At the PET-MAD-S 1.6 (machine-learned potential) level, Mg4Ag3Au (Im-3m, cubic) shows a transverse wave speed cT in a polycrystalline solid of 2.075 km s⁻¹ and a θD from elastic constants of 265.1 K. At the MACE-MPA-0 (machine-learned potential) level, CrMo3 (Fm-3m) shows a transverse wave speed cT in a polycrystalline solid of 3.351 km s⁻¹ and a θD from elastic constants of 457.5 K. According to DFT (PBE), AlInN2 (P-4m2) has a transverse wave speed cT in a polycrystalline solid of 3.824 km s⁻¹ and a θD from elastic constants of 538.2 K. According to AM05, B4Sb3As (P-43m) has a transverse wave speed cT in a polycrystalline solid of 3.958 km s⁻¹ and a θD from elastic constants of 506.6 K. According to MACE-MPA-0 (machine-learned potential), Ir2PdNiSi3Ge (Pm, monoclinic) has a transverse wave speed cT in a polycrystalline solid of 2.672 km s⁻¹ and a θD from elastic constants of 366.1 K. At the PET-OMAD-S (machine-learned potential) level, V10B4PbSi (I422, tetragonal) shows a transverse wave speed cT in a polycrystalline solid of 4.372 km s⁻¹ and a θD from elastic constants of 634.9 K. At the SevenNet-l3i5 (machine-learned potential) level, CoNi2Sn2S2 (C2/m, monoclinic) shows a transverse wave speed cT in a polycrystalline solid of 1.918 km s⁻¹ and a θD from elastic constants of 252.2 K. According to MACE-MPA-0 (machine-learned potential), HfTiNb4Mn2P4 (Pm) has a transverse wave speed cT in a polycrystalline solid of 3.141 km s⁻¹ and a θD from elastic constants of 426.8 K.